crystal & space group & system & method & remark & net unpaired spin inside the atomic Voronoi polyhedron [electrons] \\
\hline
monoclinic HfO2 & P21/c & Ca on Hf's site next to Zr on Hf's site, charge -1, spin 1/2, about C1 symmetry, nucleus: Hf with 7 O at 2.03 to 2.27 Å, 3.99 Å from the atom with the most spin & DD-PBE0 on HSE06 geometries & this charge is never the stable one & 0.006 \\
4H-SiC & P63mc & Mg on Si's site next to Sc on Si's site, 4H polytype, charge -1, spin 1, on the hexagonal site of Si and the quasi-cubic site of Si, about C1 symmetry, nucleus: Sc with 4 C at 2.10 to 2.18 Å, part of the defect, 2.1 Å from the atom with the most spin & r2SCAN on HSE06 geometries & the ground state is unsure & 0.084 \\